First-principles data

| Compound | Space group | Case | Theory | Result |
|---|---|---|---|---|
| BaCu$_{3}$Sn$_{4}$O$_{12}$ | Im$\bar{3}$, No. 204 | - | r2SCAN+U | shear modulus G 97 GPa; elastic modulus (E) 251 GPa |
| InGeSe | R-3m | carriers: electrons | HSE06 with spin-orbit coupling where it matters, over all directions | m$_{e}$* 0.08 m0 |